Simulation summary

harmonic transition-state theory on optB88-vdW//rev-vdW-DF2 gives the surface step MoHO<sub>2</sub>I* + H* → MoO<sub>2</sub>I* + H<sub>2</sub>* on the (110) face of molybdenum (remark: the same calculation in rev-vdW-DF2 missed its lab check on barriers; a bond is so stretched that an adsorbate may be little more than its pieces; only an estimate, as no saddle converged) a log10 of the backward rate constant in s⁻¹ (300 °C, per site at unit coverages) of 9.3.